First-principles data

| compound | space group | system | theory | remark | [E(slab + n O) − E(slab) − (n/2) E(O2)]/n without ZPE [eV] |
|---|---|---|---|---|---|
| TaAs | I41md | unsupported (001) film with a thickness of 1.17 nm, made, 8 atomic layers, unlike faces with the top one Ta-terminated, with 8.4 O atoms/nm² adsorbed in an ordered layer on the top face | r2SCAN meta-GGA | not checked against measurements; for the clean film: magnetic here, unlike the bulk, perhaps spuriously | -4.77 |
| RuAl | Pm-3m | unsupported (111) film with a thickness of 1.12 nm, made, 13 atomic layers, both faces Al-terminated, with 6.5 O atoms/nm² adsorbed in an ordered layer on the top face | RPBE on rescaled r²SCAN geometries | not checked against measurements | -2.41 |
| W | Im-3m | unsupported (110) film with a thickness of 1.12 nm, made, 5 atomic layers, with 7 O atoms/nm² adsorbed in an ordered layer on the top face | PBEsol on rescaled r²SCAN geometries | not checked against measurements | -4.33 |